crystal & case & theory & shortest Au-Au internuclear distance in the cluster [Å] & shortest distance to a surface Al atom [Å] & Q_Bader of the cluster [e] & net Hirshfeld spin moment of the cluster [μB] & cluster/support interaction energy with the isolated cluster kept at its adsorbed geometry (positive for attraction) [eV] \\
\hline
3-atom gold nucleus on the clean RuAl(110) surface & lowest-energy flat-lying configuration & DFT (PBEsol) & 2.84 & 2.47 & -1.50 & 0.0 & 7.87 \\